Calculated properties

According to HSE06+D3, bromosilane (space group Cmc2₁) (at a pressure of 3 GPa) has a longest distance from Br to its first shell of neighbours of 2.239 Å and a change in volume of -22.20 %.
At the r2SCAN meta-GGA level, RbLiBr2 (space group Immm) (-0.75% uniaxial strain along [100]) shows a longest distance from Br to its first shell of neighbours of 2.564 Å and a mean transverse strain of 0.201 %.